First-principles data

When Magnéli phase V5O9 is calculated with r²SCAN+U+rVV10, the bulk modulus is 200 GPa.